Compound & Space group & Case & Theory & Remark & Result \\
\hline
substrate-free 1L 2H-WSe$_2$ with one Se adatom & - & - & r2SCAN+rVV10 & - & stable charge state at midgap Fermi level 0.00 e \\
[Al(C$_2$O$_4$)$_3$]³⁻ dissolved in water & - & octahedral, singlet, ligand bound by 6 carboxyl O; ligand, in any protonation state: oxalate & B3LYP-D4/C-PCM with no outer waters & - & zero-point vibrational energy 215.1 kJ/mol; coordination number of the Al center 6 \\
C dangling bond with three Si neighbors and an added H atom near the 4H-SiC(0001)/Al$_2$O$_3$ interface & - & 1.1 Å into the 4H-SiC from interface 2, the C face, (000-1), of 4H-SiC against Al2O3 & HSE & one site in one model; shallow levels aren't counted; a lower structure may be missing & most stable charge state from the VBM to the CBM of 4H-SiC 0.00 e \\
gas-phase reaction AsCl2(OiPr) → AsCl2 + OiPr & - & - & CCSD(T)//PBE0-D3(BJ) & not checked against measurements & DH_298 (bond dissociation enthalpy) 322.8 kJ/mol \\
I2 on Si-terminated NbSi$_2$(10$\bar{1}$2) & - & - & detailed balance with unit sticking on optB88-vdW//rev-vdW-DF2 & the same calculation in rev-vdW-DF2 missed its lab check on binding energies; some starts fell apart, so it may be short-lived & log10 of the thermal desorption rate constant k$_{des}$ in s⁻¹ at 200 °C 7.7; log10 of the thermal desorption rate constant k$_{des}$ in s⁻¹ at 300 °C 9.0; log10 of the thermal desorption rate constant k$_{des}$ in s⁻¹ at 400 °C 9.9 \\
gas-phase reaction CH3CH2NHCH3 → CH3CH2NH + CH3 & - & - & rev-vdW-DF2//PBE0-D3(BJ) & not checked against measurements & molar reaction enthalpy at 298 K 336.1 kJ/mol \\
amorphous InGaZnO4 (cooled at 3 K/ps) & - & O atom (of a hydroxyl; neighbours Ga at 1.90 Å (which has 4 O), Ga at 2.03 Å (5 O); H at 0.978 Å; 0.98 Å from the defect) at interstitial H (charge +1; as a hydroxyl; nearest metals Ga at 2.3 Å, Ga at 2.4 Å, In at 2.6 Å, Ga at 3.0 Å and Ga at 3.0 Å), 1 eV broadening, energy scale calibrated to ZnO's measured peak & LAK with a full core hole on r2SCAN geometries & not checked against measurements; a learned potential made the glass & O K-edge absorption cross section at the 1st of 2 peaks 0.85 Mb; oxygen K-edge photoabsorption cross section at peak 2 of 2 1.28 Mb \\
Mo$_6$LuSe$_8$ Chevrel phase & - & r2SCAN structure & GGA-PBEsol & - & (ρ₀λ)_a, constant mean free path 101 ×10⁻¹⁶ Ω m²; ρ₀λ product along c (constant mean free path approximation) 25.3 ×10⁻¹⁶ Ω m²; constant-mean-free-path ρλ (harmonic mean over the three principal axes) 50.5 ×10⁻¹⁶ Ω m² \\
amorphous In2O3 & - & In atom (bonded to 6 O; to 5 O without the defect; 2.61 Å from the defect) at interstitial H (charge -1; as a hydroxyl; nearest metals In at 2.6 Å, In at 2.7 Å, In at 3.0 Å, In at 3.1 Å and In at 3.2 Å) & r²SCAN & such values missed their lab check, which had only other elements; a learned potential made the glass; it may ionize in a larger cell; metals trap two of the electrons, and in HSE06 such forms are almost never as stable as charge +1; includes a lasting rearrangement of the glass & ¹¹⁵In quadrupolar coupling constant C_Q 123 MHz; EFG asymmetry parameter η 0.44 \\
Cu native-oxide surrogate, Cu$_2$O(100) with 5.6 bridging OH per square nanometer & - & reaction C3H9OSi* + H2O → C3H10OSi + OH* at a full inhibitor layer of (dimethylamino)trimethylsilane (bound by SiMe3(NMe2) + H* → SiC3H9* + C2H7N; 2.8 per nm²), 1.43 nm² cell & r2SCAN+rVV10 & this method missed its lab check on layers' densities and losses; the gaseous product is hardly bound there & adsorbed-product state energy with respect to the isolated reactants 0.37 eV \\
gas-phase reaction Fe(CO)4(SMe2) → Fe(CO)3(SMe2) + CO & - & - & a collision-limit estimate on ωB97M-V//PBE0-D3(BJ) & not checked against measurements; unsure, as CCSD(T) disagrees; a ground state's spin is unsure & common logarithm of an upper bound on the high-pressure-limit rate constant in s⁻¹ at 200 °C 7.7; common logarithm of an upper bound on the high-pressure-limit rate constant in s⁻¹ at 300 °C 9.8; common logarithm of an upper bound on the high-pressure-limit rate constant in s⁻¹ at 400 °C 11.3 \\
isolated Ir adatom at the A-type step (square microfacet) of Ru(0001) & - & - & r2SCAN+rVV10 & the slab's magnetism may be an artefact & ΔE(terrace → step foot) -1.296 eV \\
HfSiO4 & I41/amd & vacancy of Hf next to interstitial H, charge 0, spin 1/2, about C1 symmetry, nucleus: O with 1 Si at 1.70 Å and 1 Hf at 2.40 Å, with the most spin & HSE & this charge is never the stable one & net p-electron spin within the atom's projector augmented-wave sphere 0.701 electrons \\
Σ11 (7 7 10)/(1 1 14)[1-10] asymmetric tilt grain boundary in bcc Ta & - & - & PBEsol + spin-orbit coupling + Landauer transport & the same calculation in r2SCAN missed its lab check; a lower structure may exist; may depend on the cell's size & specific resistance (resistance × area) 0.782 fΩ m²; R̄ (incident from (7 7 10) grain) 57.6 %; R̄ (incident from (1 1 14) grain) 58.7 %; area-normalised Landauer conductance, G/A 0.7445 ×10¹⁵ S/m² \\
an isolated pair of neutral Se and Ta atoms & - & lowest electronic state found, head-on collision, by centre-of-mass energy & scalar-relativistic CCSD(T) & not checked against measurements & minimum internuclear distance at a collision energy of 1000 eV 0.671 Å \\
one Cd atom on free-standing nanoporous graphene with a H-terminated one-ring pore (6 C atoms removed, 6 rim atoms each bonded to one H) & - & - & HSE06+rVV10 on r2SCAN+rVV10 geometries & the same calculation in r2SCAN+rVV10 missed its lab check & binding strength at the deepest site, measured from the isolated atom (positive if bound) 0.22 eV; transition-state energy relative to the isolated atom, for passage through the sheet 2.59 eV; energy of the most strongly bound site measured from the adatom state on the pristine sheet -0.04 eV; energy difference between the penetration transition state and an adatom on the pristine sheet, positive if the transition state is higher 2.76 eV \\
an isolated pair of neutral F and Na atoms & - & lowest electronic state found, classical scattering by the repulsive part of the potential, by centre-of-mass energy & scalar-relativistic r2SCAN & not checked against measurements & momentum-transport cross section for collisions at 100 eV 1.89 Å²; momentum-transport cross section for collisions at 300 eV 0.932 Å²; momentum-transport cross section for collisions at 1000 eV 0.407 Å²; momentum-transport cross section for collisions at 3000 eV 0.156 Å² \\
zinc-blende AlP & F-43m & Co on Al's site, charge -1, 3 unpaired electrons, no free-carrier scattering, 1e20 defects/cm³ & HSE06 (partly with r2SCAN force constants) + T-matrix and Boltzmann transport & the same calculation in r2SCAN missed its lab check on dopants that give free carriers; the defect's scattering is probably a little low; leaves out scattering by the defect's spin or reorientation & κ$_{ph}$ at T = 200 K 95.0 W/mK; κ$_{ph}$ at T = 400 K 49.4 W/mK; κ$_{ph}$ at T = 600 K 33.7 W/mK \\
an O vacancy near the interface of amorphous SiO2 on amorphous InGaZnO4 & - & 5.9 Å into the amorphous SiO2 from interface 2, total charge 0, reaction: Si-Si + a free H atom → Si• + H-Si, or a bridge of H & r²SCAN & one path at one site in one model; the start is hardly a minimum; not checked against measurements & forward energy barrier 0.01 eV \\
aqueous reaction CH3C(O)OOH + H10OSi5 (SMILES O[SiH]1[SiH2][SiH2][SiH2][SiH2]1) → CH3COOH + H10O2Si5 (SMILES O[SiH]1O[SiH2][SiH2][SiH2][SiH2]1) & - & undissociated molecules at 1 mol/L in pure water, no explicit solvent & DLPNO-CCSD(T)/CBS//B3LYP-D4 plus ωB97M-V/SMD solvation & checked against only a few measurements & reaction free energy at 25 °C -532.8 kJ/mol \\
rocksalt MgO/BeO (111) superlattice & - & 3 and 1 cation planes in turn, stress-free, space group C2/m, pseudocubic axes a ≤ b ≤ c, single domain at 0 K and fixed strain & r2SCAN+rVV10 with PBEsol's Born charges and ε∞ & not checked against measurements; the rock-salt cell is probably only metastable; r2SCAN+rVV10 misses the rise in permittivity seen in real (Be,Mg)O films & isotropic average of the static dielectric tensor 10.9; static ε$_r$ normal to the layers 10.9; static dielectric constant along a 8.43; ε$_b$(0) 12.1; static dielectric constant along c 12.1 \\
beta-silicon nitride & - & defect pair of the oxygen interstitial and the hydrogen interstitial, net spin 0 μB at charge +1 and 1 μB at charge 0 & HSE06 + one-dimensional multiphonon theory & one charge is never the lowest (negative U); the carrier changes its orbital on the way; such values missed their lab check badly, and real capture can be far faster & hole capture cross section by direct multiphonon emission at room temperature for the defect in charge state 0 1.7e-22 cm²; hole capture cross section by direct multiphonon emission at 450 K for the defect in charge state 0 9e-21 cm²; direct multiphonon rate coefficient for hole capture at room temperature into the defect with initial charge q = 0 2e-15 cm³/s; apparent activation energy E$_σ$ for hole capture at charge 0, from the cross-section near 300 K 0.27 eV \\
interstitial C near the interface of SiO2 on the polar faces of 4H-SiC & - & 0.9 Å into the amorphous SiO2 from interface 2, the C face, (000-1), of 4H-SiC against SiO2, bonded to 2 O + 1 Si at charge +1, bonded to 2 O + 2 Si at charge -2 & r²SCAN & one site in one model; one charge is only metastable; includes a wider rearrangement of the stack; the defect moves or rebonds away from this site; not converged with the cell's size; its depth differs with its charge; the same calculation in HSE06 missed its lab check & -1/-2 trap level above the valence band edge of 4H-SiC 3.47 eV \\
unpassivated, adsorbate-free Ge(001) surface, 2×1 & - & reaction BH3(g) → BH2* + H* (dissociative adsorption; BH2 goes to the Ge atom and H to the Ga atom) at the two atoms of one dimer (bare Ge and bare Ga), 2.56 nm² cell & transition-state theory on RPBE//r2SCAN+rVV10 & r2SCAN+rVV10 missed its lab check on barriers & log10 k$_{ads}$→TS (k in s⁻¹) at 300 °C 7.4; log10 k$_{ads}$→TS (k in s⁻¹) at 400 °C 8.3; log10 k$_{ads}$→TS (k in s⁻¹) at 500 °C 8.9 \\